Calculated properties

HSE06 ΔSCF on r2SCAN+rVV10 geometries predicts that a C atom (in C6O5W; bonded to W, and to N of the surface) of reacted W(CO)6 (split into C6O5W (on Ga and N) and O (on Ga)) on bare (10$\bar{1}$0) face of GaN (1.01 nm⁻² coverage) (remark: its lab check passed, but had no case like this; other products may be lower; less sure, as electrons probably drifted into a level that the hole pulls down) has a C 1s core-level binding energy (CLBE, from the surface's pre-adsorption vacuum level, aligned to one measured peak) of 290.54 eV.